Simulation summary

When the (010) surface plane of Ba2InPbP (#11) (9.5 Å film) is calculated with r2SCAN, the ionization potential (IP) is 3.24 eV.
We ran r2SCAN on the (100) surface plane of BaSr2RhO5 (#71) (7.6 Å film) and found that its max. atomic spin moment ms is 0.651 Bohr magnetons.
We ran vdW-DF-cx on MgSc2Al9 (#123) and found that its N(E) within ~0.4 eV of EF is 0.381 states/eV per atom.
When SiO2 (R-3) is calculated with HSE06, the a is 12.59 Å and the c-axis lattice parameter is 7.379 Å.
When a P substitutional on B in LaNi4B (#162) (1 in 6) is calculated with r2SCAN, the a is 5.107 Å, the c-axis lattice parameter is 6.980 Å, the avg. dopant–NN distance (6 neighbors) is 2.175 Å and the atomic volume change ΔΩ/Ω0 is 2.032 %.
We ran HSE03 on Ge substituting for Al in Hf2RhAl3 (R-3m) (8.33% Ge) and found that its N(E) within ~0.4 eV of EF is 0.569 states/eV per atom.
When Ag substituting for In in wurtzite InAs (P63mc) (1 in 18) is calculated with r2SCAN, the a is 4.288 Å, the c-axis lattice parameter is 7.101 Å, the avg. dopant–NN distance (4 neighbors) is 2.566 Å and the atomic volume change ΔΩ/Ω0 is -0.727 %.
We ran PBEsol on Ag12SnGeS2O16 (#119) and found that its mixing energy relative to Ag6GeSO8 and Ag6SnSO8 in the I41/amd structure is 0.326 meV per atom.
When a neutral vacancy on the In sublattice in ScIr2In (#225) (32-atom cell, from the pure elements) is calculated with HSE06 (remark: doubtful: it includes the strain energy of another functional's geometry), the defect formation energy is 3.94 eV.
When a Pb substitutional on As in Cu3AsS4 (#121) (1 in 4) is calculated with HSE06, the substitution energy E_sub is 0.70 eV.
When the (001) surface plane of pyrite-type iron ditelluride (15.4 Å film) is calculated with r2SCAN, the EA is 4.54 eV.
When Ta3S4 (P63/m) is calculated with N12 (remark: doubtful: it includes the strain energy of another functional's geometry), the heat of formation is -0.97 eV atom⁻¹.